Computed values

ZnInGaO4 in R3m, K on In's site, ordered model, charge -2 by HSE06 (remark: its small supercell probably lowers the symmetry) => K-O bond length (3 nearest O atoms) 2.48 Å, K–O bond-stretching force constant (3 nearest O neighbours) 2.9 eV/Å², d(K–O) for the 4th–6th nearest O atoms 2.50 Å, k_stretch(K–O) for the 4th–6th nearest O 2.5 eV/Å²